[r2SCAN+D3(BJ)] PNO₂Br₆ in C2/m (remark: doubtful): harmonic average of the effective mass of holes over crystal directions = 1.879 m_0
[HSE06] Sr₂ScRuO₆ in Fm-3m (remark: not the ground state): volume per atom = 12.6 Å³/atom